Calculated properties

Calculations on the reaction [C3H7O]* + Hf(NMe2)4 → NMe2* + [C3H7O]Hf(NMe2)3 (Hf(NMe2)4 = tetrakis(dimethylamido)hafnium) at a full inhibitor layer of isopropanol (bound by iPrOH + OH* → C3H7O* + H2O; 5.0 per nm²), less one molecule per cell, on a-HfO$_2$ with an OH site density of 6.7 sites/nm² (surface cell area 1.19 nm²) with r2SCAN+rVV10 (remark: an unconfirmed saddle; one patch of a glass that a learned potential made) yield a shorter forming-or-breaking Hf-O distance at the TS of 2.19 Å, a longer forming-or-breaking Hf-O distance at the TS of 2.51 Å, a shorter forming-or-breaking N-Hf distance at the TS of 2.15 Å and a longer forming-or-breaking N-Hf distance at the TS of 3.07 Å.